DFT results

Compound & Space group & System & Theory & Result \\
\hline
ordered Si$_{0.5}$Ge$_{0.5}$ & P3m1 & (10-10) biaxial strain, ε = +1% & GGA-PBEsol & E$_{strain}$ 2.364 meV/atom; mean in-plane normal stress in the tension-positive convention 1.747 GPa \\
Bi$_{3}$SbTe$_{6}$ & - & atomically thin sheet, both in-plane lattice constants changed by +3.2% & r²SCAN & E$_{strain}$ 14.79 meV/atom; mean in-plane stress (σ$_{xx}$ + σ$_{yy}$)/2 (negative in compression) 2.100 N/m \\
BiSb$_{3}$Se$_{6}$ & - & atomically thin sheet, both in-plane lattice constants changed by +1.5% & SevenNet-0 (machine-learned potential) & E$_{strain}$ 1.940 meV/atom; mean in-plane stress (σ$_{xx}$ + σ$_{yy}$)/2 (negative in compression) 0.669 N/m \\
Al$_{2}$Ti$_{5}$C$_{3}$ MAX phase & - & [0001] axis strained uniaxially by -0.5% & PET-MAD-S 1.6 (machine-learned potential) & E$_{strain}$ 0.287 meV/atom; uniaxial stress σ (positive in tension) -1.369 GPa \\